| Crystal | Space group | Functional | Result |
|---|---|---|---|
| MgCdZn2Se4 | I-42m | r2SCAN+rVV10 | in-plane (ab) hole effective mass 0.78 m0; effective hole mass along the crystallographic c axis 0.87 m0 |
| RbHg₂TcBr₈ | P1̄ | r2SCAN+rVV10 | formation energy relative to the convex hull 62 meV/atom; atomization energy per atom 2.50 eV per atom; D_calc 5.44 g/cc; formation enthalpy with spin-orbit coupling -0.759 eV per atom |
| Hf₂Pd₂Ga₃ | C2/m | r2SCAN | plasma frequency ωp 3.45 eV; RMS Fermi velocity 4.83 ×10⁵ m/s; product of resistivity and mean free path 21.2 ×10⁻¹⁶ Ω m²; ωp,min 2.67 eV; maximum plasma energy ħω_p 4.01 eV; ρ0λ along the best axis 15.8 ×10⁻¹⁶ Ω m² |
| K₃Ni₂SbO₆ | C2/m | r2SCAN+U shifted to the HSE06 gap | direct-transition absorption onset at α = 1 × 10⁴ cm⁻¹ 5.03 eV; calculated absorption threshold measured from the band-gap energy 0.80 eV; direct-transition absorption onset at α = 10 × 10⁴ cm⁻¹ 5.22 eV; coefficient of direct absorption for 589 nm light 0.00 per μm; ideal solar conversion efficiency of a 0.5 micron thick PV cell without phonon-assisted absorption 0.0 % |